Computed values

BEEF-vdW on rev-vdW-DF2 geometries gives an ordered monolayer of the carboxylic acid C12H24O3 (R-COOH → RCOO* + ½ H2, R = 11-hydroxyundecyl) on bare (111)-oriented aluminum surface (coverage 4.84 molecules nm⁻², 1 per surface cell) (remark: not checked against measurements) a work function of the uncoated surface of 4.32 eV.

r2SCAN+rVV10 gives the band of the symmetric Ir-O stretch of OH bonded to two Ir (one mode per cell) at the reacting site after the step H2O → OH* + H* (H2O dissociates at a bond to H) on bare Ir(111) (1.0 nm² cell) (remark: such values missed their lab check in r2SCAN+rVV10; the product may have lower forms) a harmonic wavenumber of 443 cm-1 and a harmonic wavenumber with D in place of H of 436 cm-1.

r2SCAN+rVV10 predicts that the band of the O-H stretch of OH bonded to Si (the higher in wavenumber of 2 such; one mode per cell) at the reacting site after the step O-HfCl3* + Me2NNH2 → O-HfCl2(NHNMe2)* + HCl (earlier: HfCl4 binds at O-H and loses Cl as HCl) on OH-terminated α-cristobalite SiO2(101) with 4.9 single Si-OH groups per nm² (cell covering 1.6 square nanometres) (remark: such values missed their lab check in r2SCAN+rVV10; the product may have lower forms) has a harmonic wavenumber of 3847 cm-1, an anharmonic wavenumber (Morse estimate) of 3663 cm-1 and a harmonic wavenumber with D in place of H of 2801 cm-1.

rev-vdW-DF2 predicts that the reaction N2* → 2 N* on Mo/Si-terminated tetragonal MoSi2(110) (remark: not checked against measurements) has a reaction energy (each species adsorbed separately) of -1.72 eV.

r2SCAN gives interstitial Si at the C core of the Lomer edge dislocation in SiC in F-43m (Burgers vector 1/2⟨110⟩, line along ⟨110⟩, glide plane (001), core structure: 5/7 ring, one defect per 12.3 Å of line) (remark: not checked against measurements; an electronic state is unsure; the crystal between the cell's cores is strongly sheared) a transition level above the bulk valence band (+2/0, at the core) of 0.56 eV, a transition level above the bulk valence band (+3/+2, in the bulk) of 1.28 eV and a transition level above the bulk valence band (+2/0, in the bulk) of 1.42 eV.

r2SCAN-D4//ωB97X-D3(BJ) gives the gas-phase dissociative ionization e⁻ + Sn(MeCp)2 → Sn(MeCp)⁺ + MeCp + 2 e⁻ (remark: not checked against measurements) a thermochemical threshold energy at 0 K of 7.60 eV.

harmonic transition-state theory on optB88-vdW//rev-vdW-DF2 predicts that the reaction Zr(CH3)2* → Zr(CH3)* + CH3* on Si-terminated ZrSi2(021) (axes c < a < b) (remark: the same calculation in rev-vdW-DF2 missed its lab check on barriers; the barrier may be too low, as DFT didn't follow the whole path) has a log10 of the forward rate constant in s⁻¹ (200 °C) of 9.7, a log10 of the forward rate constant in s⁻¹ (300 °C) of 10.2, a log10 of the forward rate constant in s⁻¹ (400 °C) of 10.5 and a log10 of the backward rate constant in s⁻¹ (300 °C, per site at unit coverages) of 4.3.

HSE06 on r2SCAN geometries predicts that an O atom (bonded to 3 In and 1 Zn; to 2 In and 1 Zn without the defect; 3.94 Å from the defect) at interstitial H (charge -1; as H on metal; nearest metals In at 1.9 Å, In at 2.0 Å, In at 2.9 Å, Zn at 3.1 Å and Zn at 3.4 Å) in amorphous In-Zn-O with In:Zn = 5:1 (remark: such values missed their lab check; a learned potential made the glass; usually not the lowest form at this charge) has a quadrupole coupling C_Q of ¹⁷O of 0.95 MHz.

r2SCAN with HSE06 band edges predicts that a ruthenium dopant on a germanium site (RuGe) in rutile GeO2 in P42/mnm, no. 136 has a zero phonon line (electron capture at charge +1) of 2.47 eV, a relaxation energy (electron capture at charge +1) of 0.63 eV, a mean phonon energy (electron capture at charge +1) of 81 meV, a lower bound on the Huang Rhys factor (electron capture at charge +1) of 7.8, a classical barrier to nonradiative capture (electron capture at charge +1) of 1.35 eV and an emission width at 300 K (electron capture at charge +1) of 0.56 eV.

PBE0-D3(BJ)//ωB97X-D3(BJ) predicts that the gas-phase dissociative ionization e⁻ + Rh(iPr-amd)(C2H4) → Rh(iPr-amd)⁺ + C2H4 + 2 e⁻ (iPr-amd: N,N'-diisopropylacetamidinato) (remark: not checked against measurements) has a thermochemical threshold energy at 0 K of 7.97 eV.

ωB97X-D3(BJ) gives the pre-reaction complex of the gas-phase silylation YCl3 + Si2Cl6 → Y(SiCl3)Cl2 + SiCl4 (singlet spin state) a Y-Cl distance (bond that the reaction breaks) of 2.47 Å, a Y-Cl Mayer bond order (bond that the reaction breaks) of 0.89, a Si-Si distance (bond that the reaction breaks) of 2.33 Å, a Si-Si Mayer bond order (bond that the reaction breaks) of 0.90, a Y-Si distance (bond that the reaction forms) of 4.02 Å and a Y-Si Mayer bond order (bond that the reaction forms) of 0.00.

r2SCAN ΔSCF on r2SCAN+rVV10 geometries gives a surface N atom (bonded to H and 3 Ga; level with the adsorbate-free surface's top heavy atom) beside reacted iPrOH (split into C3H7O (on Ga) and H (on N)) on pristine GaN (10-10) facet (coverage 1.01 × 10¹⁴ cm⁻²) (remark: its lab check passed, but had no case like this; other products may be lower) a core-level N 1s binding energy (from the vacuum level of the adsorbate-free surface, calibrated to one measured line) of 402.56 eV, a core-level N 1s binding-energy shift (relative to the substrate's own line) of 0.77 eV, an initial-state part of the N 1s shift (relative to the substrate's own line) of 0.03 eV and a final-state (screening) part of the N 1s shift (relative to the substrate's own line) of 0.74 eV.

rev-vdW-DF2//r2SCAN+rVV10 gives the reaction Pb* + 2 F* + 2 SiBr4(g) → Pb vacancy + PbBr2(g) + 2 SiFBr3(g) at a top Pb atom (originally bonded to 7 F) on β-PbF2(111) surface (simulation cell with a 1.35 nm² cross-section parallel to the surface) (remark: r2SCAN+rVV10 missed its lab check on which materials etch; may include a rearrangement of the surface; the vacancy's form may be peculiar to r2SCAN+rVV10) an overall reaction energy per atom removed of 1.21 eV.

PBEsol gives the band of the rock of SiH2 bonded to two Ge (one mode per cell) at the reacting site before the step SiH2* → SiH* + H* (bridging neighbouring atoms of two dimers in one row (Ge and Ge)) on Ge-topped Si(001)-2×1 surface, otherwise adsorbate-free (cell covering 2.4 square nanometres) a harmonic wavenumber of 371 cm-1.

ωB97M-V/SMD//B3LYP-D4 predicts that the reaction in water in which HF, acting with H3PO4, cleaves the Si–N bond of a Si(CH2SiH3)(OH)2-NHSiH3 cluster used to model SiCN (associative mechanism, 3 additional explicit waters, preformed etchant complex at 1 mol/L) (remark: this method missed its lab check; ωB97M-V's Si-N barriers are far below those from measured etch rates) has a Gibbs energy barrier at 25 °C (largest rise from the reactants or any minimum reached first) of 44.0 kJ/mol and a log10 of the Eyring rate per bond in s⁻¹ (25 °C, 1 mol/L of preassociated etchant) of 5.1.

r2SCAN gives an O atom (bonded to 1 Ga and 3 Zn; 3.90 Å from the defect) at an O vacancy (charge 0; the missing O was bonded to 2 In, 1 Ga and 1 Zn; nearest metals In at 1.7 Å, In at 1.9 Å, Zn at 2.6 Å, Ga at 3.2 Å and Ga at 3.3 Å) in amorphous phase of In-Ga-Zn-O with 5:1:3 cation stoichiometry (remark: not checked against measurements; a learned potential made the glass; with the core hole its sign may differ) an initial-state O 1s binding-energy shift (relative to its element's mean in the defect-free film) of 0.36 eV and an initial-state O 1s binding-energy shift (relative to the same atom without the defect) of 0.02 eV.

r2SCAN gives an O atom (bonded to 1 In and 2 Ga; 2.60 Å from the defect) at interstitial H (charge +1; as a hydroxyl; nearest metals Ga at 2.2 Å, Ga at 2.5 Å, In at 2.7 Å, In at 2.8 Å and Ga at 2.8 Å) in amorphous In-Ga-O with In:Ga = 2:1 (remark: not checked against measurements; a learned potential made the glass; without the cell's charged background, about 0.2 eV higher per unit of positive charge; with the core hole its sign may differ) an initial-state O 1s binding-energy shift (relative to its element's mean in the defect-free film) of -0.50 eV and an initial-state O 1s binding-energy shift (relative to the same atom without the defect) of 0.15 eV.

r2SCAN-D4//ωB97X-D3(BJ) gives the gas-phase dissociative electron attachment e⁻ + TaCl4(Me-amd) → TaCl3(Me-amd)⁻ + Cl (Me-amd: N,N'-dimethylacetamidinato) (remark: not checked against measurements; a ground state's spin is unsure) a thermochemical threshold energy at 0 K of 2.97 eV.

HSE06 predicts that a lanthanum–vacancy defect pair (LaHf–VO) in ordered Hf0.5Zr0.5O2 in Pc, no. 7 (atomically ordered alloy, global-minimum geometry for each charge state q) (remark: not checked against measurements) has a lowest principal value of the elastic dipole (positive if it expands the crystal) (charge +1, Fermi level at the valence band top) of 8.4 eV, a middle principal value of the elastic dipole (positive if it expands the crystal) (charge +1, Fermi level at the valence band top) of 12.7 eV and a highest principal value of the elastic dipole (positive if it expands the crystal) (charge +1, Fermi level at the valence band top) of 14.7 eV.

HISS + one-dimensional multiphonon theory with HSE06 coupling predicts that a potassium dopant on an aluminum site (KAl) in 2H-AlN (μ_tot(q = +2) = 0 μB, μ_tot(q = +1) = 1 μB) (remark: the spin is unsure; may be a broken-symmetry spin state; such values missed their lab check badly, and real capture can be far faster) has a direct multiphonon capture cross-section at 300 K (hole capture at charge +1) of 5.4e-18 cm².

r2SCAN predicts that an In atom (bonded to 6 O; 3.44 Å from the defect) at an O vacancy holding one H (charge -1; as H on metal; the missing O was bonded to 2 In and 2 Zn; nearest metals Zn at 1.9 Å, In at 2.2 Å, In at 2.3 Å, Zn at 2.3 Å and Zn at 3.0 Å) in amorphous phase of In-Ga-Zn-O with 3:1:1 cation stoichiometry (remark: such values missed their lab check, which had only other elements; a learned potential made the glass; it may ionize in a larger cell; metals trap two of the electrons, and in HSE06 such forms are almost never as stable as charge +1) has a quadrupole coupling C_Q of ¹¹⁵In of -253 MHz and a field-gradient asymmetry η of 0.38.

HSE06 on r2SCAN geometries predicts that BAs in F-43m (in compression along [111], other stresses relaxed) (remark: on a coarse k-mesh that may miss the band edges) has a band gap (at r2SCAN's highest stress) of 0.00 eV.

r2SCAN+rVV10 gives polar orthorhombic (Pca21) ZrO2 with Zn on 3.12% of the cation sites and compensating vacancies on 1.56% of the O sites ((111) film at -2% biaxial strain, one quasi-random Zr31ZnO63 cell, uniform polarization reversal with oxygen crossing the cation planes, through Pbcm) a volume per cation site (at the transition state) of 32.65 Å³ and a calculated band gap (at the transition state) of 3.7 eV.

PBEsol predicts that Pd cluster with 3 atoms on Pt(111) (most stable cluster geometry obtained, surface reaction not included) (remark: the same calculation in r2SCAN+rVV10 missed its lab check) has a binding energy per atom against isolated adatoms (positive if bound) of 0.20 eV, an energy to detach one atom as an isolated adatom of 0.41 eV, an energy per atom relative to the bulk metal of 0.58 eV and a binding energy per atom against free atoms (positive if bound) of 3.87 eV.